Calculated properties

We ran DFT (r2SCAN) on Mg₂HfZrRh₄ (space group P4/mmm) and found that its average DOS within approximately ±0.2 eV of the Fermi level is 0.244 states/eV per atom. When Ga₂PN (space group P4̄m2) is calculated with hybrid DFT (HSE06), the theoretical energy band gap is 0.34 eV.